Calculations on the N_O substitutional defect near the SiO₂/GaN interface, polar-face model (1.3 Å into the amorphous SiO2 from interface 1, the Ga face, (0001), of GaN against SiO2, at a site bonded to 1 Ga + 1 Si) with TASK (remark: one site in one model; includes a wider rearrangement of the stack; not converged with the cell's size; the same calculation in HSE06 missed its lab check) yield an E(+3/0) − EV, with EV of GaN of 0.50 eV.